At the PW6B95-D3(BJ)//ωB97X-D3(BJ) level, the homogeneous gas-phase protolytic reaction between Rh(CH2CHCH2)(CO)2 and HCOOH producing Rh(HCOO)(CO)2 and CH3CHCH2 (remark: the same calculation in ωB97M-V missed its lab check on activation energies; part of the path wasn't followed, so the barrier may be higher) shows an activation enthalpy at 298 K (from separated reactants, singlet path) of 69.6 kJ/mol. According to PW6B95-D3(BJ)//ωB97X-D3(BJ), the gas-phase reaction Si(CH3)2(N(CH3)2)2 + SiH3NHSiH3 → Si(CH3)2(N(CH3)2)(N(SiH3)2) + HN(CH3)2 (second reactant: a molecular model of an imide bridge; surface modeled: silicon nitride) (remark: not checked against measurements) has an activation enthalpy at 298 K (from separated reactants, singlet path) of 95.2 kJ/mol. At the ωB97M(2)//PBE0-D3(BJ) level, the gas-phase reaction Co(iPr-amd)2 + H2 → CoH(iPr-amd) + HiPr-amd (iPr-amd: N,N'-diisopropylacetamidinato) (remark: not checked against measurements; the saddle lies below the separated products; oxidative addition wasn't searched) shows an activation enthalpy at 298 K (one step, from separated reactants) of 73.6 kJ/mol. At the ωB97M(2)//PBE0-D3(BJ) level, the gas-phase reaction SeH(NCO) → Se + HNCO (remark: not checked against measurements; the products need a change of spin) shows an activation enthalpy at 298 K (one step) of 177.9 kJ/mol. At the ωB97M-V//PBE0-D3(BJ) level, the gas-phase reaction SiH2(CH3)2 → Si(CH3)2 + H2 (remark: this method missed its lab check on main-group barriers) shows an activation enthalpy at 298 K (one step) of 273.6 kJ/mol. At the ωB97M(2)//PBE0-D3(BJ) level, the gas-phase reaction Sn(iPr)(NMe2)3 + H2O → Sn(iPr)(NMe2)2(OH) + HNMe2 (remark: not checked against measurements; the reactants first form a complex; the barrier from the reactants' complex may be much higher) shows an activation enthalpy at 298 K (one step, from separated reactants) of 1.0 kJ/mol. According to PBE0-D3(BJ)//ωB97X-D3(BJ), gas-phase H2O oxidative addition at the rhodium center of [Rh(acac)(CO)] affording [RhH(acac)(OH)(CO)] (acac: acetylacetonate) (remark: the same calculation in ωB97M-V missed its lab check on activation energies) has an activation enthalpy at 298 K (from separated reactants, singlet path) of 9.3 kJ/mol. According to CCSD(T)//PBE0-D3(BJ), the gas-phase reaction Mo(EtCp)(CO)2(NO) + H2 → MoH(CO)2(NO) + EtCpH (remark: not checked against measurements; the saddle lies below the separated products; oxidative addition wasn't searched) has an activation enthalpy at 298 K (one step, from separated reactants) of 254.1 kJ/mol. At the ωB97M-V//ωB97X-D3(BJ) level, the gas-phase abstraction BBr3 + SiCl3 → BBr2 + SiBrCl3 (remark: this method missed its lab check on activation energies) shows an activation enthalpy at 298 K (from separated reactants, doublet path) of 45.7 kJ/mol. According to r2SCAN-D4//ωB97X-D3(BJ), the formation of WOCl3 and CH3Cl from WOCl4 and CH3 via gas-phase abstraction (remark: the same calculation in ωB97M-V missed its lab check on activation energies; strong spin-orbit coupling is left out) has an activation enthalpy at 298 K (from separated reactants, doublet path) of -6.1 kJ/mol. According to ωB97M-V//ωB97X-D3(BJ), RuCl2(CO)3 + Si2H6 → RuHCl(CO)3 + SiH3SiH2Cl (gas-phase ligand exchange) (remark: not checked against measurements) has an activation enthalpy at 298 K (from separated reactants, singlet path) of -62.2 kJ/mol. At the CCSD(T)//PBE0-D3(BJ) level, the gas-phase reaction Al(C2H5)2Cp → AlH(C2H5)Cp + C2H4 (remark: the same calculation in ωB97M-V missed its lab check on main-group barriers) shows an activation enthalpy at 298 K (one step) of 161.6 kJ/mol. According to ωB97M-V//PBE0-D3(BJ), the gas-phase reaction Hf(NMe2)3(NEt2) → HfH(NMe2)3 + EtN=CHMe (remark: not checked against measurements; the saddle lies below the separated products) has an activation enthalpy at 298 K (one step) of 153.5 kJ/mol, a Gibbs energy of activation at 298 K and 1 bar (one step) of 158 kJ/mol, a Gibbs energy of activation at 500 K and 1 bar (one step) of 160 kJ/mol and a Gibbs energy of activation at 700 K and 1 bar (one step) of 161 kJ/mol. At the ωB97M-V//ωB97X-D3(BJ) level, the homogeneous gas-phase protolytic reaction between SiH2Cl2 and N2H4 producing SiHCl2NHNH2 and H2 (remark: this method missed its lab check on activation energies) shows an activation enthalpy at 298 K (from separated reactants, singlet path) of 126.4 kJ/mol. According to r2SCAN-D4//ωB97X-D3(BJ), OsO4 + NH3 → OsO3(NH2)(OH) (addition, gas phase) (remark: not checked against measurements) has an activation enthalpy at 298 K (from separated reactants, singlet path) of 107.1 kJ/mol. According to PW6B95-D3(BJ)//ωB97X-D3(BJ), the gas-phase oxidative addition Ru(C2H5)Cp(CO) + SiH2Cl2 → Ru(SiH2Cl)(C2H5)CpCl(CO) (remark: the same calculation in ωB97M-V missed its lab check on activation energies; part of the path wasn't followed, so the barrier may be higher) has an activation enthalpy at 298 K (from separated reactants, singlet path) of 10.5 kJ/mol. At the ωB97M(2)//PBE0-D3(BJ) level, the gas-phase reaction Li(Me-amd) + H2O → Li(OH) + HMe-amd (Me-amd: N,N'-dimethylacetamidinato) (remark: not checked against measurements; the saddle lies below the separated products; the reactants first form a complex; the barrier from the reactants' complex may be much higher) shows an activation enthalpy at 298 K (one step, from separated reactants) of -65.4 kJ/mol. At the r2SCAN-D4//ωB97X-D3(BJ) level, gas-phase silyl group transfer between SiH3Cl and SiH4 producing Si2H6 and HCl (remark: not checked against measurements) shows an activation enthalpy at 298 K (from separated reactants, singlet path) of 216.3 kJ/mol. At the PW6B95-D3(BJ)//ωB97X-D3(BJ) level, the abstraction PtCl2(CO)2(g) + H(g) → PtCl(CO)2(g) + HCl(g) (remark: the same calculation in ωB97M-V missed its lab check on activation energies; strong spin-orbit coupling is left out) shows an activation enthalpy at 298 K (from separated reactants, doublet path) of -51.6 kJ/mol. At the ωB97M(2)//ωB97M-V level, the gas-phase reaction Sc(acac)3 → Sc(CH3C(O)CHC(CH2)O)(acac) + Hacac (Hacac: acetylacetone (enol), acac: acetylacetonate) (remark: the same calculation in ωB97M-V missed its lab check on main-group barriers; the saddle lies below the separated products) shows an activation enthalpy at 298 K (one step) of 181.3 kJ/mol. According to CCSD(T)//PBE0-D3(BJ), the gas-phase reaction La(OiPr)3 + H2O → La(OH)(OiPr)2 + iPrOH (remark: not checked against measurements; the saddle lies below the separated products; the reactants first form a complex; the barrier from the reactants' complex may be much higher) has an activation enthalpy at 298 K (one step, from separated reactants) of -65.4 kJ/mol. According to ωB97M(2)//PBE0-D3(BJ), the gas-phase reaction SiMe3Cl + H2O → SiMe2Cl(OH) + CH4 (remark: not checked against measurements; the barrier from the reactants' complex may be much higher) has an activation enthalpy at 298 K (one step, from separated reactants) of 189.4 kJ/mol. At the PBE0-D3(BJ)//ωB97X-D3(BJ) level, the gas-phase reaction SiCl3(CH2CH2CH3) + Si(NH2)4 → SiCl2(NH2)(CH2CH2CH3) + SiCl(NH2)3 (second reactant: a molecular model of an amino group; surface modeled: silicon nitride) (remark: not checked against measurements; part of the path wasn't followed, so the barrier may be higher) shows an activation enthalpy at 298 K (from separated reactants, singlet path) of 62.5 kJ/mol. According to CCSD(T)//PBE0-D3(BJ), the gas-phase reaction SiH3(NSi2H6) + NH3 → SiH3(NH2) + disilazane (NSi2H6: disilylamido) (remark: not checked against measurements; the barrier from the reactants' complex may be much higher) has an activation enthalpy at 298 K (one step, from separated reactants) of 123.8 kJ/mol. According to PBE0-D3(BJ), the gas-phase reaction BCl2(NHEt) → BCl2(NH2) + C2H4 (remark: not checked against measurements) has an activation enthalpy at 298 K (one step) of 338.5 kJ/mol and an activation entropy at 298 K and 1 bar (one step) of 5 J/(mol K). At the r2SCAN-D4//PBE0-D3(BJ) level, the gas-phase reaction GeH3(NEtMe) → GeH2 + HNEtMe (remark: not checked against measurements) shows an activation enthalpy at 298 K (one step) of 193.7 kJ/mol. At the ωB97M(2)//PBE0-D3(BJ) level, the gas-phase reaction AsH2Et → AsH + C2H6 (remark: not checked against measurements; the products need a change of spin) shows an activation enthalpy at 298 K (one step) of 202.7 kJ/mol. At the r2SCAN-D4//PBE0-D3(BJ) level, the gas-phase reaction B(OEt)3 → B(OH)(OEt)2 + C2H4 (remark: not checked against measurements) shows an activation enthalpy at 298 K (one step) of 252.5 kJ/mol. According to optB88-vdW//PBE0-D3(BJ), the gas-phase reaction Al(CH3CH(CH3)O)Cl2 → Al(CH3)Cl2 + CH3CHO (remark: the same calculation in ωB97M-V missed its lab check on main-group barriers; the saddle lies below the separated products) has an activation enthalpy at 298 K (one step) of 125.2 kJ/mol. At the optB88-vdW//PBE0-D3(BJ) level, the gas-phase reaction Al(CH2CHCH2)(C2H5)2 → AlH(CH2CHCH2)(C2H5) + C2H4 (remark: the same calculation in ωB97M-V missed its lab check on main-group barriers; a bond opens before this saddle, over an unknown barrier) shows an activation enthalpy at 298 K (one step) of 114.5 kJ/mol. According to r2SCAN-D4//PBE0-D3(BJ), the gas-phase reaction TiCl4 + H2O → TiCl3(OH) + HCl (remark: not checked against measurements; the barrier from the reactants' complex may be much higher) has an activation enthalpy at 298 K (one step, from separated reactants) of 30.3 kJ/mol. At the r2SCAN-D4//ωB97X-D3(BJ) (ωB97X-V for some structures) level, the gas-phase oxidative addition Ru(PhEt) + CH3OH → RuH(CH3O)(PhEt) (PhEt: ethylbenzene) (remark: the same calculation in ωB97M-V missed its lab check on activation energies) shows an activation enthalpy at 298 K (from separated reactants, triplet path) of -16.2 kJ/mol.